Compound & Space group & System & Theory & RPA-corrected iron vacancy formation energy [eV] \\
\hline
ErFe2Si2 & I4/mmm & neutral Fe vacancy (V_{Fe}) & r2SCAN with the RPA's correction & 1.95 \\